First-principles data

We ran r²SCAN on tetragonal CrCo5Al4 (space group P4/mmm) and found that its volume scaling exponent of the magnetic moment is 1.53 and its inverse volume compressibility is 196 GPa.

When monoclinic Gd2Si4CN6 (space group P2_1/c) is calculated with r²SCAN, the zz component of the C electric-field-gradient tensor in its principal axis system is 0.35 ×10²¹ V/m² and the C quadrupolar asymmetry parameter η_Q is 0.40.

When tetragonal Ca2VO4 (space group I-42d) is calculated with r²SCAN+U, the incompressibility is 79 GPa.

We ran r²SCAN shifted to the HSE06 gap on orthorhombic SrAlH5 (space group Pbcm) and found that its direct absorption onset at α = 1 μm⁻¹ is 4.63 eV, its calculated absorption threshold measured from the band-gap energy is 0.78 eV, its direct absorption onset at α = 10 μm⁻¹ is 5.04 eV, its direct absorption coefficient at 589 nm is 0.00 per μm and its ideal solar conversion efficiency of a 0.5 micron thick PV cell without phonon-assisted absorption is 0.0 %.

When Sr4Rh2CuZn (space group P-6m2) is calculated with r²SCAN+rVV10, the volume is 31.3 Å³ per atom.

When orthorhombic YCoNi (space group Imma) is calculated with r²SCAN, the Y 4d electron count per atom (filled states) is 2.4, the Y 4d-band center vs. E_F (occupied states) is -2.46 eV, the Co 3d electron count per atom (filled states) is 7.8, the Co 3d-band center vs. E_F (occupied states) is -2.23 eV, the Ni 3d electron count per atom (filled states) is 8.8 and the Ni 3d-band center vs. E_F (occupied states) is -2.00 eV.

When orthorhombic K2AmF6 (space group Immm) is calculated with r²SCAN, the nearest-neighbour Am–F distance is 2.17 Å and the nearest-neighbour K–F distance is 2.67 Å.

We ran r²SCAN+rVV10 shifted to the HSE06 gap on triclinic C11H7NO6 (space group P-1) and found that its refractive index at 589 nm for light polarized at 26° to a is 1.54, its n (λ = 589 nm, E at 13° to b) is 2.04 and its n (λ = 589 nm, E at 34° to c) is 2.28.

We ran r²SCAN on monoclinic Sr2Pd2Sn (space group C2/c) and found that its elastic stiffness C44 is 19.0 GPa, its elastic stiffness C55 is 28.8 GPa, its elastic stiffness C66 is 23.8 GPa, its elastic stiffness C15 is -7.9 GPa, its elastic stiffness C25 is 2.1 GPa and its elastic stiffness C35 is -5.2 GPa.

We ran r²SCAN+U on triclinic BaCoP2O7 (space group P-1) and found that its electron DOS effective mass is 24 m_e, its effective density of states in the conduction band at 300 K is 3e+21 cm^-3, its splitting between the lowest CB and the next like-spin CB is 0.06 eV, its valence-band density-of-states effective mass is 14 m_e, its 300 K effective density of valence-band states N_V is 1.3e+21 cm^-3 and its splitting between the top valence band and the next same-spin band is 0.06 eV.

When rhombohedral CaAg2SnBr6 (space group R-3) is calculated with r²SCAN+rVV10 shifted to the HSE06 gap, the direct absorption onset at α = 1 μm⁻¹ is 3.83 eV, the calculated absorption threshold measured from the band-gap energy is 0.13 eV, the direct absorption onset at α = 10 μm⁻¹ is 3.92 eV, the direct absorption coefficient at 589 nm is 0.00 per μm and the ideal solar conversion efficiency of a 0.5 micron thick PV cell without phonon-assisted absorption is 0.2 %.

When monoclinic Ce2Sm2C2Br2Cl3 (space group C2/m) is calculated with r²SCAN+rVV10, the volume is 25.1 Å³ per atom.